Calculated properties

Pd3S4Br2 (C2/m) / optB86b-vdW / magnetic moment 0.00 μB per atom